DFT results

Sr2ZnPBi (space group P21/m) by r²SCAN => lowest Γ-point phonon frequency excluding acoustic modes (imaginary reported as negative) 40.86 cm-1, average lattice thermal conductivity at room temperature 1.727 W/(m K), κ_l,avg (300 K, no isotope scattering) 1.737 W/(m K)
SrMgAsI (space group R-3m) by r²SCAN+D3(BJ) (remark: without LO-TO splitting) => highest Γ-point phonon frequency 299 cm-1
intermetallic Sc2ZrIn (space group Pmmm) by PET-OMat-S (machine-learned potential) (remark: without LO-TO splitting) => highest Γ-point phonon frequency 204 cm-1
titanium tin tantalum selenide (TiSnTaSe6) (space group P3m1), biaxially strained by +2% in the (10-10) plane, cell otherwise fixed by BEEF-vdW => density of electronic states g(E) within roughly 0.2 eV on either side of the Fermi level 0.397 states/eV per atom, E(ε) − E(0) 3.366 meV/atom, avg. in-plane stress (+ = tension) 1.079 GPa
GeN (space group Pnnm) by PET-OMat-S (machine-learned potential) => volume per atom 15.0 A^3/atom
BaPdTe2O6 (space group C2/c) by PBEsol (remark: without LO-TO splitting) => highest Γ-point phonon frequency 767 cm-1
ordered LaIn0.5Ga0.5 (space group P4/mmm) by HSE06 => density of electronic states g(E) within roughly 0.2 eV on either side of the Fermi level 0.376 states/eV per atom, average Fermi velocity 4.913 10⁵ m/s, Hill-averaged shear modulus G_H 28.09 GPa, isotropic Young's modulus in the Voigt–Reuss–Hill (VRH) scheme 71.69 GPa, elastic stiffness c11 72.54 GPa, elastic stiffness c12 43.57 GPa
indium aluminum sulfide (InAlS3) (space group R3c) by HSE06 => calculated E_g^dir 2.714 eV
Mg2Sc6NO (space group Fm-3m) by PBEsol => polycrystalline longitudinal elastic wave velocity v_l 7.440 km/s, S-wave velocity of the polycrystalline material 4.492 km/s, θ_D from elastic constants 566.8 K
rubidium potassium tantalum selenide (RbK2TaSe4) (space group I-42m) by AM05 => harmonic average of the effective mass of holes over crystal directions 1.394 m0, frequency of the highest optical mode at Γ in the computed cell 273.4 cm-1
ZrVS3Te (space group P3m1) by vdW-DF2 => formation energy per atom -1.06 eV/atom
ZnS (zinc sulfide) (space group P3m1), -1.5% biaxial strain parallel to (10-10) by PBEsol+D3(BJ) => calculated electronic band gap 2.00 eV [observed: unstrained ZnS (zincblende, F-43m): band gap = 3.8 eV (direct)]
InGa2B2As5 (space group R3m), at 1.5 GPa by r²SCAN (remark: without LO-TO splitting) => highest Γ-point phonon frequency 632 cm-1
ordered Ga0.25Al0.75 (space group Cmmm) by r²SCAN+SOC => density of electronic states g(E) within roughly 0.2 eV on either side of the Fermi level 0.362 states/eV per atom
Ge2Si (space group P3m1), -1.5% biaxial strain parallel to (0001) by HSEsol => calculated E_g^dir 1.640 eV
TiVGe2Si2 (space group C2) by PBEsol => volume per atom 14.0 A^3/atom
VIrPd (space group P63/mmc) by mBEEF => volume per atom 13.7 A^3/atom
Na2PtI6 (space group R-3), +1.5% uniaxial strain along [11-20] by r²SCAN+D3(BJ) => lowest Γ-point phonon frequency excluding acoustic modes (imaginary reported as negative) 33.88 cm-1
ordered Hf0.75Ti0.25O2 (space group C2/m), -2.4% biaxial strain parallel to (001) by r²SCAN => lowest Γ-point phonon frequency excluding acoustic modes (imaginary reported as negative) 75.43 cm-1, relative permittivity ε_r (electronic contribution, averaged over directions) 4.939, orientationally averaged refractive index in the long-wavelength limit 2.222
CuSO4 (copper sulfate) (space group I-4), fixed AgSO4 cell by HSE06 => magnetic moment per atom 0.17 μ_B/atom
intermetallic WAl5 (space group R-3c) by LDA => volume per atom 14.8 A^3/atom
tungsten nitride (W3N) (space group P6_322) by LDA => volume per atom 12.9 A^3/atom
strontium cobalt copper oxide (SrCoCu2O4) (space group P4/mmm) by CHGNet 0.3.0 (machine-learned potential) => lowest Γ-point phonon frequency excluding acoustic modes (imaginary reported as negative) -362.7 cm-1
HgCd4S2Te3 (space group R3m) by optB86b-vdW (remark: doubtful: it includes the strain energy of another functional's geometry) => formation energy per atom -0.39 eV/atom